DFT results

At the transition-state theory on optB88-vdW//r2SCAN+rVV10 level, H2O adsorbed on a full inhibitor layer of ethanol (bound by EtOH → C2H5O* + ½ H2; 4.7 per nm²) on bare copper(111) (1.48 nm² cell) (remark: r2SCAN+rVV10 missed its lab check on layers' densities and losses; includes a rearrangement of the surface) shows an Arrhenius E_des for intact molecular desorption at 250 °C of 0.41 eV, a log10 k_des (k_des in s⁻¹) for desorption of the intact molecule at 150 °C of 12.0 and a log10 k_des (k_des in s⁻¹) for desorption of the intact molecule at 250 °C of 13.0.
According to transition-state theory on rev-vdW-DF2//r2SCAN+rVV10, bis(cyclopentadienyl)dihydridomolybdenum adsorbed on a full inhibitor layer of (dimethylamino)trimethylsilane (bound by SiMe3(NMe2) + H* → SiC3H9* + C2H7N; 2.7 per nm²), less one molecule per cell, on amorphous Al2O3 with 7.2 OH per nm² (1.11 nm² cell) (remark: not checked against measurements; one patch of a glass that a learned potential made; the slab has a lower form; with estimated vibrations) has an Arrhenius E_des for intact molecular desorption at 250 °C of 0.66 eV, a log10 k_des (k_des in s⁻¹) for desorption of the intact molecule at 150 °C of 9.1, a log10 k_des (k_des in s⁻¹) for desorption of the intact molecule at 250 °C of 10.7 and a log10 k_des (k_des in s⁻¹) for desorption of the intact molecule at 350 °C of 11.7.
According to transition-state theory on optB88-vdW//r2SCAN+rVV10, MoO2Cl2 adsorbed on a full inhibitor layer of methanesulfonic acid (bound by MeSO3H → CH3SO3* + ½ H2; 5.9 per nm²) on bare Mo(110) (1.54 nm² cell) (remark: not checked against measurements; with estimated vibrations) has an Arrhenius E_des for intact molecular desorption at 400 °C of 0.85 eV, a log10 k_des (k_des in s⁻¹) for desorption of the intact molecule at 250 °C of 10.0, a log10 k_des (k_des in s⁻¹) for desorption of the intact molecule at 400 °C of 11.8 and a log10 k_des (k_des in s⁻¹) for desorption of the intact molecule at 550 °C of 13.0.
At the transition-state theory on rev-vdW-DF2//r2SCAN+rVV10 level, butylphosphonic acid adsorbed on bare cubic TaN(100), distorted (1.54 nm² cell) (remark: not checked against measurements; a structure isn't fully relaxed; its electronic state is in doubt; the adsorbed molecule has all but reacted; the ideal slab's distortion is peculiar to this cell) shows an Arrhenius E_des for intact molecular desorption at 250 °C of 2.33 eV, a log10 k_des (k_des in s⁻¹) for desorption of the intact molecule at 150 °C of -7.2, a log10 k_des (k_des in s⁻¹) for desorption of the intact molecule at 250 °C of -1.8, a log10 k_des (k_des in s⁻¹) for desorption of the intact molecule at 350 °C of 1.8 and a log10 k_des (k_des in s⁻¹) for desorption of the intact molecule at 450 °C of 4.3.